1. Sr₂HfTiO₆ (P4/mmm, tetragonal), -1.2% [001] uniaxial strain: DFT (PBEsol) elastic strain energy 2.052 meV per atom, uniaxial stress (+ tensile, − compressive) -4.151 GPa